First-principles data

Q: What does DFT-PBE give for Ni3Pt (R-3m, #166)?
A: The atomic volume is 12.4 Å³/atom.

Q: What does DFT-PBEsol give for CaGa2 (R-3m, #166)?
A: The density of states N(E) averaged over approximately EF ± 0.2 eV is 0.501 states/eV per atom, the avg. Fermi velocity vF is 6.777 10⁵ m/s, the intraband plasma frequency ωp (isotropic average) is 5.726 eV, the intraband plasma energy for polarisation parallel to the basal plane is 6.412 eV, the ωp ∥ c is 4.019 eV and the direction-averaged ρλ is 12.84 10⁻¹⁶ Ω m².

Task: estimate the DFT-PBE result for ordered Hg0.5Zn0.5Te (P-4m2, #115).
Answer: G_VRH 16.51 GPa, VRH Young's modulus 43.29 GPa, elastic tensor component C11 63.46 GPa, elastic tensor component C12 19.42 GPa, elastic tensor component C13 31.28 GPa and elastic tensor component C33 52.40 GPa

Q: What does DFT-r2SCAN give for Ni3Au2Cd3 (Pmmm, #47) (+1.6% biaxial strain in the (001) plane, other dimensions held) (remark: doubtful)?
A: The density of states N(E) averaged over approximately EF ± 0.2 eV is 0.384 states/eV per atom.

Task: estimate the PBE+D3(BJ) result for AgBiO2 (R-3m, #166) (+1% biaxial strain in the (0001) plane) (remark: doubtful).
Answer: orientationally averaged effective hole mass (harmonic average) 1.536 m0

Q: What does LAK give for low-temperature 4H-SrMnO3 (remark: not the ground state; doubtful: it includes the strain energy of another functional's geometry)?
A: The ΔEf is -2.62 eV per atom.

Q: What does DFT (LDA) give for Mg2CuGeO4 (Cm, #8) (+0.75% uniaxial strain along [001])?
A: The theoretical electronic band gap is 0.00 eV.

Task: estimate the DFT-r2SCAN result for KBiRu2O6 (Imm2, #44) (-3% uniaxial strain along [001]).
Answer: total magnetic moment per atom 0.40 μB per atom